formula  symmetry  case  functional  remark  extinction ratio of the wire-grid polarizer at 193 nm [dB]  TM transmittance of the wire grid at 193 nm [%]  index of refraction of the film at 193 nm  extinction coefficient κ of the film at a wavelength of 193 nm
Mg2Ga2S5  P-3m1  gap: HSE06, wavelength: 193, period: 100, width: 30, height: 150  an index that was given by hand  with an index that was given by hand  38.7  20  2.71  1.11